First-principles data

- Si dangling bond (backed by two C and one N) with an added O near the nitrided SiO2/4H-SiC(11-20) interface, 0.7 Å from interface 2, 4H-SiC side: HSE06 (remark: one site in one model; one charge is only metastable; a lower structure may be missing; the passivant also bonds to other atoms; this method missed its lab check) (+1/0) charge transition level above the VBM of 4H-SiC -0.64 eV